First-principles data

| crystal | space group | case | method | remark | EA [eV] | experiment |
|---|---|---|---|---|---|---|
| ordered InP0.5Sb0.5(11-20) | R3m | thickness t = 8.8 Å | PBEsol | - | 3.95 | - |
| ordered WSe1.75S0.25 | - | antimony at the tungsten position (next to 6 Se) in a sheet, 8.33% Sb doping | HSE06 | doubtful: the k-mesh, or the interpolation on it, may be too coarse | 4.67 | - |
| anatase TiO2 | I41/amd | (110) surface, 4.0 Å film | r²SCAN+rVV10 | - | 3.99 | TiO2 (anatase, I41/amd): electron affinity 4.1 eV (conduction band minimum relative to vacuum) |
| Bi2Te3 | R-3m | nanosheet, 1L | HSE03 | - | 4.28 | Bi2Te3 (R-3m): electron affinity 5.2 eV |
| ordered In0.5Ga0.5S | R3m | nanosheet, 1L | HSE06 | doubtful | 3.81 | - |
| orthorhombic HfSrO3(001) | Pnma | thickness t = 8.6 Å | PBE | - | 2.10 | - |
| CdCaAsBr(11-20) | P-6m2 | thickness t = 4.8 Å | PBEsol | - | 2.85 | - |
| GaAlAs2 | P3m1 | (11-20) surface, 16.0 Å film | LDA | - | 4.23 | - |
| 2H-Si0.5Ge0.5(11-20) | - | 5.9 Å thick hydrogen-passivated film | PBEsol | - | 2.98 | - |
| Ga2NP(11-20) | P3m1 | thickness t = 7.1 Å | optB88-vdW | - | 4.63 | - |
| ordered Mg0.5Zn0.5O(11-20) | R-3m | thickness t = 7.5 Å | PBEsol | - | 3.77 | - |
| stishovite (SiO2) | P42/mnm | (001) surface, 12.1 Å film | r²SCAN+rVV10 | - | 3.68 | SiO2 (phase not stated): electron affinity 0.9 eV |
| ordered Cd0.5Mg0.5O(10-10) | R-3m | thickness t = 3.6 Å | PBE | - | 4.47 | - |
| Au2O3(010) | Fdd2 | thickness t = 13.0 Å | PBE | - | 6.32 | - |
| chalcopyrite CuGaSe2 | I-42d | (110) surface, 7.9 Å film | PBEsol | - | 4.03 | CuGaSe2 (I-42d): electron affinity 4 eV |
| PtSnTe4 | - | thin (110)-oriented layer, ~11 Å thick ({100} of the parent cubic lattice), outermost Pt replaced by Zr | HSE06 | - | 4.73 | - |
| pseudobrookite Ti2MgO5(001) | - | thickness t = 10.0 Å | PBEsol | - | 3.85 | - |
| AlInPSb(11-20) | P3m1 | thickness t = 4.3 Å | PBE | - | 3.73 | - |
| Pb3SSeTe(11-20) | P3m1 | thickness t = 8.6 Å | PBEsol | - | 3.64 | - |
| ferroselite (FeSe2) | - | (010) facet, thickness t = 17.4 Å | r2SCAN | doubtful | 4.86 | - |
| Al3As2Sb(11-20) | P3m1 | thickness t = 10.3 Å | PBEsol | - | 4.57 | - |
| As4P3Br3 | Cm | nanosheet, 1L | HSE06@PBE | doubtful | 4.20 | - |
| ZrTiO4 | P21212 | (010) surface, 7.7 Å film | r2SCAN | - | 3.74 | - |
| HfSn2S5Se | Cm | sheet, 1 layer | PBE+D3(BJ) | doubtful | 5.47 | - |